Simulation summary

AM05 run on NbCoNiSi2 (F222) finished: density of states within about 0.4 eV of the Fermi level = 0.648 states/eV per atom, spin polarisation near the Fermi level = 0.77 %, largest spin moment on one atom = 0.095 μB
AM05 run on V6Mo3MnCr2 (Cmmm) finished: density of states within about 0.4 eV of the Fermi level = 0.767 states/eV per atom